Formula, Symmetry, Method, Result
Ga2Al2BP5, R3m, r2SCAN meta-GGA, computed smallest direct gap 1.141 eV
Ti₆AlSb₂, "P6̄2m, no. 189", GGA-PBEsol, C33 138.2 GPa; C44 68.37 GPa; Hill-averaged Poisson ratio 0.304; aggregate compressional wave velocity VP 5.769 km/s; shear sound speed (polycrystalline) 3.063 km/s; elastic Debye temperature θD 390.4 K